First-principles data

We ran HSE06 on r2SCAN+rVV10 geometries on rock salt Al0.67Sc0.33N with Mg on 2.08% of the cation sites and Si on 2.08% of the cation sites (stress-free, one quasi-random Al30Sc16SiMgN48 cell) (remark: this method missed its lab check) and found that its calculated band gap (counting any defect levels) is 2.55 eV.
We ran HSE06 hybrid DFT on tetragonal ZrO2:Ga,V (P42/nmc, 9.38% Ga and 9.38% V relative to all cations) (stress-free, Zr26Ga3V3O64 SQS supercell, one configuration) (remark: not checked against measurements; the tetragonal cell is distorted, and is tetragonal only on average) and found that its calculated band gap (counting any defect levels) is 3.85 eV.
We ran DFT-LDA on beryllium and zirconium co-doped AlN, hexagonal BN-like polymorph with planarity enforced, 4.17% and 4.17% of cation sites respectively (stress-free, Al44Be2Zr2N48 SQS supercell, one configuration) (remark: the same calculation in HSE06 missed its lab check) and found that its calculated band gap (counting any defect levels) is 2.66 eV.
When tetragonal HfO2:La,V (P42/nmc, 9.38% La and 9.38% V relative to all cations) (stress-free, Hf26La3V3O64 SQS supercell, one configuration) is calculated with HSE06 on r2SCAN+rVV10 geometries (remark: not checked against measurements; the tetragonal cell is distorted, and is tetragonal only on average), the calculated band gap (counting any defect levels) is 3.66 eV.
We ran HSE06 on r2SCAN+rVV10 geometries on polar orthorhombic (Pca21) ZrO2 with Al on 3.12% of the cation sites and Cl on 1.56% of the anion sites (stress-free, one quasi-random Zr31AlO63Cl cell, lowest unconstrained path found for polarization reversal in 32 formula units) and found that its calculated band gap (at the transition state) is 5.67 eV.
When rutile TiO2 with 1 Bi for Ti and 1 F for O in 16 formula units (lowest arrangement found, stress-free, space group Fmm2) is calculated with DD-PBE0 on r2SCAN+rVV10 geometries (remark: not checked against measurements; the rutile cell can't hold a distortion that may lower it), the calculated band gap is 2.59 eV.
We ran HSE06 on r2SCAN+rVV10 geometries on oxygen-deficient ferroelectric o-phase HfO2 (Pca2_1), uncompensated, O-site vacancy fraction 3.12% ((001) orientation, -2% equibiaxial strain, Hf32O62 simulation cell, homogeneous P reversal via polar/spacer layer role exchange) and found that its calculated band gap (at the transition state) is 2.29 eV.
When charge-compensated Ba-doped tetragonal ZrO2 (P42/nmc) with Ba on 6.25% of cation sites and vacancies on 3.12% of O sites (on a (111) polar-phase template at 0% epitaxial strain, in its own energetically favored orientation, one Zr30Ba2O62 quasirandom configuration) is calculated with DFT (PBEsol) (remark: not checked against measurements; the tetragonal cell is distorted, and is tetragonal only on average), the calculated band gap (counting any defect levels) is 3.59 eV.
When baddeleyite-type (P21/c) ZrO2 with Mg substituting 3.12% of the cations, dopant-compensating vacancies on 1.56% of the O sites and additional uncompensated vacancies on 3.12% of the O sites (stress-free, Zr31MgO61 SQS supercell, one configuration) is calculated with HSE06 hybrid DFT (remark: not checked against measurements), the calculated band gap (counting any defect levels) is 1.58 eV.
When N-doped tetragonal (P42/nmc) Hf0.5Zr0.5O2 with N on 3.12% of anion sites and charge-compensating O vacancies on 1.56% of O sites (on a (001) polar-phase template at -2% epitaxial strain, in its own energetically favored orientation, one Hf16Zr16O61N2 quasirandom configuration) is calculated with DFT-LDA (remark: not checked against measurements), the calculated band gap (counting any defect levels) is 3.47 eV.
When Y-substituted m-phase ZrO2 (P21/c) with an Y cation fraction of 12.5% and a compensating O-vacancy fraction of 3.12% (on a (001) polar-phase template at -2% epitaxial strain, in its own energetically favored orientation, one Zr28Y4O62 quasirandom configuration) is calculated with HSE06 on r2SCAN+rVV10 geometries (remark: not checked against measurements), the calculated band gap (counting any defect levels) is 5.14 eV.
When ZnO with 25% cation-site Be doping in the layered-hexagonal (h-BN-type) phase, layers held planar (lattice-matched in plane to wurtzite (0001), biaxially strained by +2%, one SQS supercell (Zn36Be12O48)) is calculated with DFT-LDA (remark: the same calculation in HSE06 missed its lab check), the calculated band gap (counting any defect levels) is 1.81 eV.
When CuYP2Se6 monolayer, CuInP2S6 structure type (relaxed from a polar starting point, upward polarization) is calculated with HSE06 on r2SCAN+rVV10 geometries (remark: not checked against measurements; another form is lower than the polar one), the calculated band gap is 2.44 eV.
We ran r2SCAN meta-GGA on lithium and tantalum co-doped GaN, hexagonal BN-like polymorph with planarity enforced, 16.7% and 16.7% of cation sites respectively (stress-free, Ga32Li8Ta8N48 SQS supercell, one configuration) (remark: the same calculation in HSE06 missed its lab check) and found that its calculated band gap (counting any defect levels) is 0.40 eV.
When antipolar orthorhombic (Pbca) ZrO2 with Sc on 12.5% of the cation sites and compensating vacancies on 3.12% of the O sites (clamped to the polar phase's (111) plane at +2% biaxial strain, in its own lowest orientation, one quasi-random Zr28Sc4O62 cell) is calculated with HSE06 on r2SCAN+rVV10 geometries (remark: not checked against measurements), the calculated band gap (counting any defect levels) is 5.22 eV.
We ran r2SCAN+rVV10 on Hf0.5Zr0.5O2 (polar orthorhombic, No. 29) doped with Y on 6.25% of cation sites and Cl on 3.12% of anion sites (stress-free, Hf15Zr15Y2O62Cl2 SQS supercell, one configuration) (remark: not checked against measurements) and found that its calculated band gap (counting any defect levels) is 4.43 eV.